{"formula": "Si (elemental silicon)", "case": "boron-aluminum pair (B(Si)–Al(Si)), charge -1, spin 1/2, about C3v symmetry, nucleus: Si with 1 B at 2.04 Å and 3 Si at 2.39 to 2.40 Å, 2.04 Å from the atom with the most spin, mean of 3 alike", "xc": "r²SCAN on HSE06 geometries", "remark": "probably depends on the cell's size; rough, as it's sensitive to the k-mesh; the isotropic part lacks core polarization", "²⁹Si isotropic hf coupling (A_xx + A_yy + A_zz)/3 [MHz]": 8.08, "anisotropic HF interaction constant b for ²⁹Si (defined by A∥ = a + 2b) [MHz]": -1.52}
{"formula": "4H-SiC", "sg": "P63mc", "case": "Si on C's site, 4H polytype, charge +1, spin 1/2, on the quasi-cubic site of C, about C1 symmetry, nucleus: Si with 3 C at 1.85 to 1.88 Å and 1 Si at 2.20 Å, 2.2 Å from the atom with the most spin", "xc": "PBEsol on HSE06 geometries", "remark": "the isotropic part lacks core polarization", "²⁹Si isotropic hf coupling (A_xx + A_yy + A_zz)/3 [MHz]": -3.48, "anisotropic HF interaction constant b for ²⁹Si (defined by A∥ = a + 2b) [MHz]": -11.0}